{"compound": "CaPt6B2", "space_group": "No. 191", "system": "(10-11) surface plane, 7.2-Å-thick slab", "method": "hybrid DFT (HSE06)", "remark": "doubtful: it includes the strain energy of another functional's geometry", "E_surf [J/m^2]": 1.7}